Simulation summary

Crystal, Symmetry, Case, Theory, Result
Ti2Ru7, Fmmm, +1.5% strain applied along the [001] axis, PBEsol, "density of states within about 0.2 eV of the Fermi level 1.262 states/eV per atom; energy relative to the unstrained cell 2.310 meV/atom; uniaxial stress, positive in tension 3.276 GPa"
Gd3AsO7, C2221, with the lattice vectors of Gd3NbO7, HSE06, magnetic moment 1.9 μB per atom
Rb3BiAs6Se12, P-3, with the lattice vectors of K3BiAs6Se12, HSE06, theoretical smallest direct gap 2.337 eV; hole mass (harmonic mean over directions) 1.772 m_e
Ti8Mn3Ag, P4/mmm, -, LDA, density of states within about 0.4 eV of the Fermi level 1.185 states/eV per atom
Bi4SSeTe4, R3m, -, r2SCAN+rVV10, volume 32 Å³ per atom
Zn5HgS6, P1, with the lattice vectors of Zn5HgSe6, r²SCAN, mean distance to the nearest neighbour 2.359 Å; mean distance from the S site to its first shell of neighbours 2.409 Å
Pt3Rh3Al2, Pmmm, -, LDA, volume 14 Å³ per atom
CrTi2HfN4, Cmmm, +1% uniaxial strain along [010], r2SCAN+rVV10, magnetic moment 0.2 μB per atom